First-principles data

[r²SCAN+rVV10] Rb2TcI4Br2 [No. 139]: in-plane (ab) electron effective mass = 2.4 m₀, electron m* (∥ c) = 2.5 m₀
[r2SCAN meta-GGA] ZnMoO4 [No. 13]: electron effective mass along [010] = 0.93 m₀, electron eff. mass (32° off the (100) normal) = 1.4 m₀, me* at 32° from c = 2.3 m₀
[r²SCAN+rVV10] C6H16Br6N4O4Re [No. 2]: electron effective mass at 17° from the a axis = 3.7 m₀, electron effective mass at 22° from the b axis = 5.0 m₀, electron effective mass perpendicular to the ab plane = 34 m₀
[r²SCAN+rVV10] SrBiSe3 [P212121]: effective electron mass in the a direction = 0.14 m₀, electron m* (∥ c) = 1.6 m₀, electron effective mass along [010] = 7.2 m₀
[r2SCAN meta-GGA] Rb2Li2SnO4 [C2/m]: electron effective mass along [010] = 0.35 m₀, electron effective mass at 4° from the a axis = 0.44 m₀, electron effective mass me* at 4° from the (001) normal = 0.50 m₀
[r2SCAN meta-GGA] K3Ti2TaO8 [No. 164]: in-plane (ab) electron effective mass = 1.0 m₀, electron m* (∥ c) = 3.1 m₀
[r2SCAN meta-GGA] CuInSiS4 [No. 82]: in-plane (ab) electron effective mass = 0.27 m₀, electron m* (∥ c) = 0.47 m₀
[r²SCAN+rVV10] Tl3I2Cl [No. 15]: electron m* at 24° relative to [101] = 0.36 m₀, electron effective mass along [010] = 0.43 m₀, electron m* at 2° relative to [10−1] = 0.48 m₀
[r²SCAN+rVV10] C13H12Cl2N2OZn [P-1]: electron effective mass at 18° from the a axis = 8.7 m₀, electron m* at 15° relative to [1−11] = 19 m₀, electron m* at 2° relative to [1−1−1] = 45 m₀
[r2SCAN meta-GGA] Al2TiO5 [No. 36]: effective electron mass in the a direction = 1.4 m₀, electron effective mass along [010] = 10 m₀
[r2SCAN meta-GGA] Ba6Er2Ga4O15 [No. 13]: electron eff. mass (4° off the (100) normal) = 0.39 m₀, electron effective mass along [010] = 0.53 m₀, me* at 4° from c = 0.60 m₀
[r2SCAN meta-GGA] ZnScGaO4 [No. 74]: electron effective mass along [010] = 0.30 m₀, electron m* (∥ c) = 0.33 m₀, effective electron mass in the a direction = 0.34 m₀
[r2SCAN meta-GGA] Ti2Pd2GaBi [No. 122]: in-plane (ab) electron effective mass = 0.88 m₀, electron m* (∥ c) = 1.6 m₀
[r2SCAN meta-GGA] Ca4PNSe [Cmcm]: electron m* (∥ c) = 0.32 m₀, effective electron mass in the a direction = 0.32 m₀, electron effective mass along [010] = 1.1 m₀
[r²SCAN+U] MnScPaO6 [No. 149]: in-plane (ab) electron effective mass = 11 m₀
[r2SCAN meta-GGA] fluorpyromorphite (Pb5(PO4)3F): in-plane (ab) electron effective mass = 1.7 m₀, electron m* (∥ c) = 1.3 m₀
[r2SCAN meta-GGA] CsAgBe2F6 [No. 15]: electron effective mass perpendicular to the ab plane = 0.68 m₀, electron effective mass along [010] = 0.84 m₀, effective electron mass in the a direction = 0.98 m₀
[r2SCAN meta-GGA] SrMgO2 [No. 62]: effective electron mass in the a direction = 0.37 m₀, electron effective mass along [010] = 0.39 m₀, electron m* (∥ c) = 0.42 m₀
[r²SCAN+rVV10] CsMnAs [No. 129]: in-plane (ab) electron effective mass = 0.49 m₀, electron m* (∥ c) = 1.2 m₀
[r2SCAN meta-GGA] SrMnZrN3 [No. 11]: electron m* at 11° relative to [101] = 0.66 m₀, electron m* at 17° relative to [10−1] = 1.7 m₀, electron effective mass along [010] = 3.2 m₀
[r2SCAN meta-GGA] LaMoBO6 [No. 14]: electron effective mass along [010] = 2.5 m₀, electron eff. mass (29° off the (100) normal) = 17 m₀
[r²SCAN+U] CaVO2 [No. 166]: in-plane (ab) electron effective mass = 2.5 m₀, electron m* (∥ c) = 1.8 m₀
[r²SCAN+rVV10] Rb4NiAs2 [No. 166]: in-plane (ab) electron effective mass = 2.7 m₀, electron m* (∥ c) = 2.6 m₀
[r²SCAN+U] NiP2TeO9 [No. 62]: electron effective mass along [010] = 0.60 m₀, effective electron mass in the a direction = 1.3 m₀, electron m* (∥ c) = 1.8 m₀